Within ωB97X-D3(BJ), the transition state of the gas-phase ligand exchange Co(Me-amd)2 + Al(CH3)3 → Co(Me-amd)(CH3) + Al(Me-amd)(CH3)2 (quartet path, step 1 of 2; Me-amd: N,N'-dimethylacetamidinate) is found to have a net spin population on the first reactant's atoms of 2.92.